Mn$_{2}$Al$_{3}$Ga$_{3}$ in C222, No. 21; BLYP (remark: doubtful: it includes the strain energy of another functional's geometry); ΔE$_{mix}$ vs. I4/mmm MnAl$_{3}$ and I4/mmm MnGa$_{3}$: -9.564 meV per atom